glassy InGaZnO4, O atom (bonded to 2 In, 1 Ga and 1 Zn; 3.70 Å from the defect) at interstitial H (charge -1; as H on metal; nearest metals Ga at 1.6 Å, Zn at 2.0 Å, Ga at 2.8 Å, In at 3.0 Å and Ga at 3.3 Å); LAK on r2SCAN geometries (remark: such values missed their lab check; a learned potential made the glass; usually not the lowest form at this charge; includes a lasting rearrangement of the glass); ¹⁷O QCC (C_Q) 2.07 MHz
cubic molybdenum (Mo) [Im-3m, cubic], step running along the [1-11] direction on the (110) facet, single-layer height, without reconstruction; LDA on rescaled PBEsol geometries (remark: not checked against measurements; not resolved from the numerical error); step-step interaction coefficient A (energy per unit length A/w², terrace width w) 92 meV Å